First-principles data

Crystal, Space group, Method, Lowest optical phonon frequency at Γ (imaginary shown as negative) [cm⁻¹]
NaLuSe2, R-3m, r²SCAN, 109.9
tetragonal Co2PtPd, P4/mmm, SevenNet-0 (machine-learned potential), 78.45
tetragonal Ca2AuMg, P4/mmm, LDA, 32.65
Na3SbSe4, I-42m, GGA-PBEsol, 28.14